Calculated properties

Li2IrGa in F-43m by r2SCAN meta-GGA -> reflectance (450 nm) 59 %, reflectance (550 nm) 66 %, reflectance (633 nm) 64 %, reflectance (650 nm) 66 %
ZnIn2O4 (zinc indate) in Pnma, No. 62 by r2SCAN meta-GGA -> electrons per atom (filled shells, O 2p) 5.0, band centre from the valence band top (filled shells, O 2p) -2.51 eV
HfTiMnFe in P4mm by r2SCAN meta-GGA -> reflectance (450 nm) 46 %, reflectance (550 nm) 45 %, reflectance (633 nm) 45 %, reflectance (650 nm) 46 %
Na3Pu2VSe6 in C2/m, No. 12 by r2SCAN meta-GGA -> volume 24.8 Å³/atom
C12H14CoN4O6 in P-1 by r2SCAN+rVV10 -> magnetic moment 0.08 μB/atom
ScTiCu4Zn2 in P4/mmm by r2SCAN meta-GGA -> permittivity at 633 nm (ε1) -2.2, permittivity at 633 nm (ε2) 11
Sr8In2Sn in C2/m by r2SCAN meta-GGA -> volume 41.1 Å³/atom
Ca2IBr3 in P-3m1 by r2SCAN+rVV10 -> theoretical least direct gap with spin-orbit coupling 4.34 eV
Mn7SbO8(AsO4) in Imma, No. 74 by HSE06 hybrid DFT -> theoretical least direct gap 2.09 eV, theoretical band gap with spin-orbit coupling 2.08 eV
Zr2As in Pnma by r2SCAN meta-GGA -> interband ε2 (3 eV) 13, interband ε2 (5 eV) 9.7
SrVF5 in P2_1/c, No. 14 by r2SCAN+U -> energy above hull 0.0 meV/atom, density 4.14 g/cm³
Y2NiFeO6 in P2_1/c, No. 14 by r2SCAN+U -> site moments (Ni) 1.47 μB, site moments (Fe) 3.72 μB
TbErAc2O6 in P2_1/c, No. 14 by r2SCAN meta-GGA -> distance to the next valence band 0.00 eV
(HNO3)(XeF2) in Pnma, No. 62 by r2SCAN+rVV10 -> electron effective mass 4.40 m_e
C4H13GaN2 in P-1 by r2SCAN+rVV10 shifted to the HSE06 gap -> refractive index at long wavelengths 1.59, electronic permittivity 2.54, refractive index at 589 nm 1.61, birefringence at long wavelengths 0.041, birefringence at 589 nm 0.046, Abbe number 51
Ag2Au3In in Cmmm, No. 65 by r2SCAN meta-GGA -> bulk modulus 116 GPa
Ba2Al2Ge3 in C2/m, No. 12 by r2SCAN meta-GGA -> plasma frequency 1.84 eV, rms Fermi velocity 3.01 ×10⁵ m/s, resistivity times mean free path 46.9 ×10⁻¹⁶ Ω m², lowest plasma frequency 1.05 eV, highest plasma frequency 2.29 eV, resistivity times mean free path along best axis 31.7 ×10⁻¹⁶ Ω m²
ZrTi2Ta in P4/mmm by r2SCAN meta-GGA (remark: With all its spins parallel, the crystal lies 79 meV per spin above this order in r2SCAN, which is far less than in the model. So its spins don't follow the model, and none of these values can be relied on) -> Curie Weiss temperature -416 K
Tb3Co2Ge3 in Cmcm by r2SCAN meta-GGA -> formation energy -0.73 eV/atom
Ga3HfCl7 in Cm by r2SCAN+rVV10 -> energy above hull 83 meV/atom, cohesive energy 3.69 eV/atom, density 3.59 g/cm³, formation energy with spin-orbit coupling -1.415 eV/atom
WFe4Pd in F-43m, No. 216 by r2SCAN meta-GGA -> mean Bader charge (W) 0.52 e, mean Bader charge (Fe) 0.02 e, mean Bader charge (Pd) -0.60 e
Ti3ON3 in I-43m, No. 217 by r2SCAN meta-GGA -> unscreened plasma energy of free electrons 2.06 eV, lowest plasmon 12.24 eV, sunlight absorbed by an opaque piece 65 %, daylight through a 10 nm film 58 %, mean interband ε2 from 800 to 2500 nm 16
Ag2MnGeSe4 in Pmn2_1, No. 31 by r2SCAN+rVV10 -> volume 25.0 Å³/atom
Ti2MnAl in P4/mmm by r2SCAN meta-GGA -> colour CIELAB (L*) 81, colour CIELAB (a*) -1, colour CIELAB (b*) -3, colour CIELAB (C*) 3